Formula	Symmetry	System	Functional	Remark	Result
Li3Tl12S2F13	P1, No. 1	large pair separation	HSE06	doubtful: it includes the strain energy of another functional's geometry	E(pair) − E(isolated defects) -3.941 eV
SrAl2S2Se2	Cccm, No. 66	-	r²SCAN	-	average electron effective mass 0.67 m_e
Ag2HgSnS3Te	Cm, No. 8	-	PBEsol	-	bulk modulus K 51 GPa
Sr2ZnPAs	P2_1/m, No. 11	-	PET-MAD-S 1.6 (machine-learned potential)	-	VRH shear modulus G 12.35 GPa; Hill Young's modulus E_H 33.52 GPa; ν_H 0.357; polycrystalline longitudinal elastic wave velocity v_l 3.666 km/s; polycrystalline shear wave velocity 1.728 km/s; θ_D from elastic constants 191.1 K
Co2AgAl4	R-3m, No. 166	-	PBEsol	-	lowest zone-center optical phonon frequency (negative if imaginary) 54.52 1/cm
AgPb2ClBr4(100) surface	C2/m, No. 12	film thickness 17.8 Å	HSE06	-	ionization potential (IP) 7.07 eV
CsKPdH2(110) surface	I4mm, No. 107	film thickness 9.0 Å	HSE06	-	specific surface energy 0.14 J m⁻²
Ni6SnTe2	I4mm	(100) surface, 3.7 Å film	optB88-vdW	doubtful: it includes the strain energy of another functional's geometry	specific surface energy 1.13 J m⁻²